| compound | case | theory | remark | activation barrier from reactants adsorbed at infinite separation [eV] |
|---|---|---|---|---|
| surface reaction CCCHCHCHCC* + O* ⟶ CCCHCCHCC* + OH* on the Ru(10$\bar{1}$5) slab | - | optB88-vdW//rev-vdW-DF2 | the same calculation in rev-vdW-DF2 missed its lab check | 1.67 |
| Langmuir–Hinshelwood step BH$_{3}$* + Cl* → BH$_{2}$* + HCl* on the (110) surface of Mo precovered with 5.3 Cl per nm² | cell cross-section 1.12 nm^2 | RPBE//rev-vdW-DF2 | the layer rearranges into a higher form than its reference, and a lower one may exist | 1.83 |
| H*-assisted removal of one ligand from Rh(acac)2* as Hacac* to leave Rh(acac)* on Rh(211) | Hacac: acetylacetone (enol), acac: acetylacetonate | RPBE//rev-vdW-DF2 | only an estimate, as no saddle converged | 1.61 |